Task: estimate the r2SCAN+rVV10 result for an Al atom (bonded to 3 C, and to O of the surface) of intact adsorbed AlEt3 on amorphous InGaZnO4 with 6.9 OH groups/nm² (θ = 0.86 nm⁻²) (remark: one small patch, and a learned potential made the glass; the surface is metastable, as it has a lower form; at best metastable, as a reacted form is lower).
Answer: d_min(Al–C) 1.99 Å, length of the longest aluminum–carbon bond 2.01 Å, adsorbate–surface Al–O bond length 1.90 Å and height along the surface normal, measured from the adsorbate-free slab's topmost heavy atom 1.5 Å